First-principles data

compound & space group & case & method & calculated smallest direct gap [eV] \\
\hline
Cd$_{2}$OS(110) surface & I$\bar{4}$2d & 5.8 Å film & HSE & 2.363 \\